DFT results

[SevenNet-l3i5 (machine-learned potential)] NbSi3C4 in No. 160: arithmetic mean of the Voigt and Reuss shear moduli = 87.96 GPa, E_Hill = 228.2 GPa, single-crystal elastic constant C11 = 347.9 GPa, single-crystal elastic constant C12 = 117.0 GPa, single-crystal elastic constant C13 = 94.83 GPa, single-crystal elastic constant C33 = 379.9 GPa
[GAM] Ag2AlGaO4 in R-3m: heat of formation = -1.31 eV atom⁻¹
[PBEsol] CrV2TiC4 in No. 160, (0001) plane strained biaxially by +0.75%: density of states N(E) averaged over approximately EF ± 0.2 eV = 0.529 states/eV per atom, total energy per atom referenced to zero strain = 1.973 meV/atom, average in-plane stress (tensile positive) = 4.554 GPa
[TM] C26H18N4Ni in No. 36: effective mass of electrons = 2.19 m0
[PET-MAD-S 1.6 (machine-learned potential)] Al10N8AsP in No. 21: average volume per atom = 12.1 Å^3/atom
[HSEsol] Sn4Si3 in No. 160: calculated Eg = 0.00 eV
[r2SCAN] Cs2ScI5 in P4/mmm, -1.5% uniaxial strain along [001] (remark: doubtful): effective mass of electrons = 2.50 m0
[LDA] Bi2Ni2LaMg in No. 164: density of states N(E) averaged over approximately EF ± 0.2 eV = 0.607 states/eV per atom